DFT results

[revPBE] IrAl₂ (P4/mmm), ε_[110] = +1%, uniaxial: density of states within about 0.2 eV of the Fermi level = 0.316 states/eV per atom, mean Fermi velocity = 8.572 10⁵ m/s
[DFT (PBEsol)] VHfS₂Se₂, free-standing 2D crystal, +1% equibiaxial in-plane strain: density of states within about 0.2 eV of the Fermi level = 0.542 states/eV per atom, spin polarisation near the Fermi level = 86.81 %, largest spin moment on one atom = 1.114 μB
[AM05] TaSi₂CGe₂ (P3m1): density of states within about 0.2 eV of the Fermi level = 0.352 states/eV per atom
[revPBE+D3(BJ)] GeHg₂SnO₅ (P3m1): density of states within about 0.2 eV of the Fermi level = 0.175 states/eV per atom
[DFT (PBE)] BaSrFeBiSe₆ (F4̄3m), under an applied pressure of 0.5 GPa: density of states within about 0.2 eV of the Fermi level = 0.879 states/eV per atom, spin polarisation near the Fermi level = -21.47 %, largest spin moment on one atom = 2.609 μB
[DFT (r2SCAN)] AuCuNiSn (Pmm2): density of states within about 0.2 eV of the Fermi level = 0.407 states/eV per atom
[r²SCAN+rVV10] Cd₄S₂SeTe (Pmm2): density of states within about 0.2 eV of the Fermi level = 0.128 states/eV per atom
[DFT (r2SCAN)] TaNbCN (Pmm2): density of states within about 0.2 eV of the Fermi level = 0.513 states/eV per atom
[DFT (LDA)] rocksalt ScSb: density of states within about 0.2 eV of the Fermi level = 0.188 states/eV per atom, mean Fermi velocity = 6.904 10⁵ m/s
[revTPSS] MoAg (Cmmm), ε_[100] = -3%, uniaxial: density of states within about 0.2 eV of the Fermi level = 0.661 states/eV per atom, mean Fermi velocity = 5.655 10⁵ m/s
[AM05] NbTi₃C₄ (Pmmm), biaxial ε_∥ = -2.4%, (001) plane (remark: doubtful: the k-mesh, or the interpolation on it, may be too coarse): density of states within about 0.2 eV of the Fermi level = 0.244 states/eV per atom
[DFT (LDA)] simple cubic Sb, under an applied pressure of 4.5 GPa: density of states within about 0.2 eV of the Fermi level = 0.455 states/eV per atom, mean Fermi velocity = 16.14 10⁵ m/s
[DFT (r2SCAN)] In₂GaTe₃ (Immm): density of states within about 0.2 eV of the Fermi level = 0.388 states/eV per atom
[DFT (r2SCAN)] PbMgSe₂ (P6̄m2) (remark: doubtful): density of states within about 0.2 eV of the Fermi level = 0.109 states/eV per atom
[DFT (LDA)] SnSiGe2 (R3m), +1.6% biaxial strain in the (0001) plane: density of states within about 0.2 eV of the Fermi level = 0.057 states/eV per atom, energy relative to the unstrained cell = 5.369 meV/atom, mean in-plane stress, positive in tension = 2.279 GPa
[LAK] La₂AgCuSb₄ (P4̄m2): density of states within about 0.2 eV of the Fermi level = 0.253 states/eV per atom